Simulation summary

SiGe3O8 (P-4m2)
functional: rigid-ion Morse (force field)
remark: doubtful: the cell and its end members may not have kept one structure
ΔE_mix vs. Fd-3m SiO2 and Fd-3m GeO2: 7.211 meV/atom